Calculated properties

InAl2NSb2 in I-4m2; PET-OMat-S (machine-learned potential); formation energy per atom -0.05 eV/atom
Sc4GaN5 in R-3m; LDA (remark: doubtful: it includes the strain energy of another functional's geometry); formation energy per atom -1.91 eV/atom